DFT results

transition-state theory on HSE06-D3(BJ)//r2SCAN+rVV10 gives the reaction O-H* + Ru(dmbd)(CO)3 → O-Ru(CO)3(dmbd·H)* (Ru(dmbd)(CO)3 = tricarbonyl(2,3-dimethylbutadiene)ruthenium) at a full inhibitor layer of bis(dimethylamino)dimethylsilane (bound by SiMe2(NMe2)2 + H* → SiC4H12N* + C2H7N; 2.1 per nm²) on amorphous SiO₂ with 4.1×10¹⁴ OH/cm² (surface cell area 1.45 nm², p = 10 Pa) (remark: not checked against measurements; one patch of a glass that a learned potential made; the slab has a lower form; with estimated vibrations) a log10 of the forward rate constant from the adsorbed state (s⁻¹) at 250 °C of -16.7.

transition-state theory on rev-vdW-DF2//r2SCAN+rVV10 predicts that the reaction Ru(cymene)(chd) → Ru(cymene)* + chd (Ru(cymene)(chd) = (1,3-cyclohexadiene)(p-cymene)ruthenium) on β-Si₃N₄(0001) slab carrying 6.0 OH and 6.0 NH surface groups per nm² (surface cell area 1.50 nm², p = 10 Pa) (remark: this method missed its lab check on sticking probabilities; a lower path may exist; from a constrained structure, not a true saddle; the slab has a lower form; with estimated vibrations) has a log10 of the forward rate constant from the adsorbed state (s⁻¹) at 250 °C of -18.7.

transition-state theory on rev-vdW-DF2//r2SCAN+rVV10 predicts that the reaction Ru(tmm)(CO)3 → Ru(tmm)(CO)2* + CO* (Ru(tmm)(CO)3 = tricarbonyl(trimethylenemethane)ruthenium) at a full inhibitor layer of benzotriazole (bound by benzotriazole → C6H4N3* + ½ H2; 4.7 per nm²), less one molecule per cell, on bare Cu(111) (1.48 nm² cell, gas at 10 Pa) (remark: not checked against measurements; the inhibitors move aside, over an unknown barrier; with estimated vibrations) has a log10 of the forward rate constant from the adsorbed state (s⁻¹) at 250 °C of -9.3.

transition-state theory on rev-vdW-DF2//r2SCAN+rVV10 gives the reaction Hf(NMe2)4 → Hf(NMe2)3* + NMe2* (Hf(NMe2)4 = tetrakis(dimethylamido)hafnium) at a full inhibitor layer of 1-hexyne (bound by BuCCH → C6H9* + ½ H2; 5.4 per nm²), less one molecule per cell, on bare W(110) (1.48 nm² cell, gas at 10 Pa) (remark: not checked against measurements; from a constrained structure, not a true saddle; with estimated vibrations) a log10 of the forward rate constant from the adsorbed state (s⁻¹) at 250 °C of -36.8.